Simulation summary

r2SCAN+rVV10 predicts that HfTiSe₃ (hafnium titanium selenide) in Pbcn, no. 60 has a net spin moment of 0.00 μ_B/atom.
r2SCAN gives Si3N4 in R-3 a net spin moment of 0.00 μ_B/atom.
r2SCAN gives Cr4HfTe5 in P-6m2 a net spin moment of 1.60 μ_B/atom.
r2SCAN predicts that Ba₃MoTc₂O₉ (barium molybdenum technetium oxide) in P6₃/mmc, no. 194 has a net spin moment of 0.00 μ_B/atom.
r2SCAN+rVV10 gives Zn3Fe2Al4Te12 in P1 a net spin moment of 0.00 μ_B/atom.
r2SCAN predicts that InRhTiO₅ (indium rhodium titanium oxide) in Cc, no. 9 has a net spin moment of 0.00 μ_B/atom.
r2SCAN predicts that Ga₃Ge₂ (gallium germanide) in R3̄m, no. 166 has a net spin moment of 0.00 μ_B/atom.
r2SCAN gives LiGdHfO₄ (lithium gadolinium hafnium oxide) in P4₁22, no. 91 a net spin moment of 0.00 μ_B/atom.
r2SCAN predicts that intermetallic Ta₂₄Os₅Au₃ in P4/mmm, no. 123 has a net spin moment of 0.00 μ_B/atom.
PBEsol gives VCo3Pd2 in C2/m a net spin moment of 0.68 μ_B/atom.
r2SCAN+rVV10 predicts that ScZrF₇ (scandium zirconium fluoride) in Cmcm, no. 63 has a net spin moment of 0.00 μ_B/atom.
r2SCAN+rVV10 gives Zn₃Ag₂SiAs₄ in I4̄2m, no. 121 a net spin moment of 0.00 μ_B/atom.
r2SCAN+rVV10 gives Ag₄ZnS₃ (silver zinc sulfide) in P1, no. 1 a net spin moment of 0.00 μ_B/atom.
r2SCAN predicts that TiNb2MoAs4 in Pm has a net spin moment of 0.00 μ_B/atom.
r2SCAN gives SrC2-II in C2/c a net spin moment of 0.00 μ_B/atom.
r2SCAN predicts that intermetallic ZrTaMn₃Ni in R3m, no. 160 has a net spin moment of 1.28 μ_B/atom.
r2SCAN predicts that CuMoO₃ (copper molybdenum oxide) in P1, no. 1 has a net spin moment of 0.00 μ_B/atom.
r2SCAN+U predicts that Fe₅Mo₃O₁₂ (iron molybdenum oxide) in R3̄, no. 148 (remark: the magnetic order is undecided) has a net spin moment of 0.00 μ_B/atom.
r2SCAN gives intermetallic ReRu₂Ir₅ in P4/mmm, no. 123 a net spin moment of 0.00 μ_B/atom.
r2SCAN+U gives Tc₆Ti₂Mn₃Cu₃Ca₂O₂₄ in P1, no. 1 a net spin moment of 0.10 μ_B/atom.
r2SCAN+rVV10 gives Al₂SiTe in I4̄2d, no. 122 a net spin moment of 0.00 μ_B/atom.
r2SCAN gives Mg₆Ti₈N₇ (magnesium titanium nitride) in R3̄m, no. 166 a net spin moment of 0.00 μ_B/atom.
r2SCAN predicts that InMoN₂ (indium molybdenum nitride) in P3̄m1, no. 164 has a net spin moment of 0.00 μ_B/atom.
r2SCAN predicts that Sr₃O₆S in Cmc2₁, no. 36 has a net spin moment of 0.00 μ_B/atom.
r2SCAN+rVV10 predicts that TeO₂F₂ in P2₁/c, no. 14 has a net spin moment of 0.00 μ_B/atom.
r2SCAN predicts that Ti₂TcO₆ (titanium technetium oxide) in Pbcn, no. 60 has a net spin moment of 0.00 μ_B/atom.
r2SCAN+rVV10 gives NiS (nickel(II) sulfide) in F4̄3m, no. 216 a net spin moment of 0.00 μ_B/atom.
r2SCAN+rVV10 predicts that VCrSbTe₃ in Pnma, no. 62 has a net spin moment of 0.00 μ_B/atom.
r2SCAN+rVV10 predicts that intermetallic NdAlBi₂ in P2₁/m, no. 11 (remark: 4f moments left out) has a net spin moment of 0.00 μ_B/atom.
r2SCAN predicts that Li₃GeS₂ in P2/m, no. 10 has a net spin moment of 0.00 μ_B/atom.
r2SCAN predicts that Li3Pt4H12 in Im-3m has a net spin moment of 0.00 μ_B/atom.
r2SCAN+rVV10 gives Ta₃SiBi₂ in Cm, no. 8 a net spin moment of 0.00 μ_B/atom.